Ti2NbVO8 (Immm) | DFT (PBE) | mean separation ⟨d⟩ between niobium and its 6 closest neighbors 1.999 Å
TiGe (P63/mmc), (0001) surface, 10.1 Å film | r2SCAN meta-GGA | E_vac − E_CBM 4.7 eV